| formula | space group | theory | remark | result |
|---|---|---|---|---|
| orthorhombic zinc aluminum sulfide (ZnAl<sub>4</sub>S<sub>7</sub>) | No. 31 | G0W0 with the Bethe-Salpeter equation (from r2SCAN) | estimated for the indirect exciton, with the direct one at 4.65 eV | calculated G0W0+BSE optical gap 4.55 eV |
| triclinic WZn<sub>7</sub>Ge<sub>8</sub>As<sub>12</sub>P<sub>4</sub> | No. 1 | r²SCAN | - | volume per atom 22.0 Å3/atom |